Computed values

Compound & Symmetry & System & Theory & Remark & Fermi-contact hyperfine coupling a for silicon-29 [MHz] & Axial component b of the ²⁹Si hyperfine tensor (A∥ = a + 2b) [MHz] \\
\hline
diamond cubic silicon & Fd$\bar{3}$m, no. 227 & Au$_\text{Si}$–Li$_\text{i}$ center, charge -1, spin 1/2, about C1 symmetry, nucleus: Si with 4 Si at 2.36 to 2.37 Å, 3.86 Å from the atom with the most spin & r²SCAN on HSE06 geometries & the isotropic part lacks core polarization & -28.0 & -4.05 \\